Within r2SCAN, calcium yttrium sulfide (CaY3S4) (space group Pmmm) is found to have a Fermi-level DOS projected onto Ca 3d orbitals (per eV per Ca atom) of 0.28, a Fermi-level DOS projected onto Y 4d orbitals (per eV per Y atom) of 0.70 and a Fermi-level DOS projected onto S 3p orbitals (per eV per S atom) of 0.057.
Within r2SCAN, hafnium zinc carbide (Hf2ZnC) (space group R3m) is found to have a Fermi-level DOS projected onto Hf 5d orbitals (per eV per Hf atom) of 0.95, a Fermi-level DOS projected onto Zn 3d orbitals (per eV per Zn atom) of 0.018 and a Fermi-level DOS projected onto C 2p orbitals (per eV per C atom) of 0.15.
strontium palladium antimonide (Sr3Pd2Sb3) (space group Cmcm) was studied in r2SCAN+rVV10, where its Fermi-level DOS projected onto Sr 4d orbitals (per eV per Sr atom) equals 0.18, its Fermi-level DOS projected onto Pd 4d orbitals (per eV per Pd atom) equals 0.24, its Fermi-level DOS projected onto Sb 5s orbitals (per eV per Sb atom) equals 0.019 and its Fermi-level DOS projected onto Sb 5p orbitals (per eV per Sb atom) equals 0.34.
Within r2SCAN, barium zinc silicide (Ba4Zn2Si21) (space group Ama2) is found to have a Fermi-level DOS projected onto Ba 5d orbitals (per eV per Ba atom) of 0.71, a Fermi-level DOS projected onto Zn 3d orbitals (per eV per Zn atom) of 0.010 and a Fermi-level DOS projected onto Si 3p orbitals (per eV per Si atom) of 0.34.